Simulation summary

compound & functional & shortest bond from adsorbate W to surface W [Å] & shortest bond from adsorbate C to surface W [Å] & shortest bond from adsorbate H to surface W [Å] & longest W-C bond length within the adsorbate [Å] & longest C-H bond length within the adsorbate [Å] \\
\hline
W(CH3)(CH)(ads) on W(110) & rev-vdW-DF2 & 2.48 & 2.17 & 2.15 & 2.15 & 1.14 \\